Computed values

Au3CuAg10 (Pm, #6); DFT (PBEsol); ρ 12.57 g/cc; average nearest-neighbor distance 2.811 Å; lattice parameter c 16.39 Å; conventional-cell β 95.84 °; mean interatomic distance between copper and its 12 nearest neighbouring atoms 2.813 Å; mean interatomic distance between gold and its 12 nearest neighbouring atoms 2.842 Å
Sr3Pd (Cmcm), Ba substituting for Sr (14-fold site), 1 in 18; PET-OMAD-S (machine-learned potential); energy of substitution 0.12 eV
ordered In0.75Ga0.25N (I-42m, #121); vdW-DF3-opt1; average volume per atom 14.4 Å³/atom
Heusler TiCo2Al (Fm-3m), Nb substituting for Al, 1 in 8; DFT (PBEsol); energy of substitution 2.08 eV
(110)-oriented SnInZn surface (F-43m, #216), 13.9 Å thick; HISS; WF 4.26 eV
Cu5Si (Cm, #8), Ge substituting for Si, 1 out of 6; r2SCAN meta-GGA; energy of substitution 0.45 eV
AlFe5Ti4 (P4/mmm, #123); EAM (force field); lowest zone-centre optic mode frequency (negative when imaginary) 74.64 cm^-1
ordered Sn0.125Ge0.875 (R3, #146), As substituting for Ge (site 1 of 3), 1 out of 28; r2SCAN meta-GGA; energy of substitution -0.03 eV
Ca8PN4 (F-43m), (001) surface, 5.2 Å film; PET-OMat-S (machine-learned potential); surface formation energy 0.36 J/m^2
InBiTe2 (R3m), (11-20) surface, 13.1 Å film; HSE06 hybrid DFT; average nearest-neighbor distance 3.006 Å; slab thickness between the outermost nuclei 11.43 Å; minimum interatomic distance 2.889 Å
PtPd9Bi2 (P4/mmm), neutral Pd vacancy (site 3 of 4), 24-atom cell, from the pure elements; HSE06 hybrid DFT (remark: doubtful: it includes the strain energy of another functional's geometry); formation enthalpy 0.87 eV
InPt2Y (P21/m, #11); WC (remark: doubtful); density of states within about 0.2 eV of the Fermi energy 0.509 states/eV per atom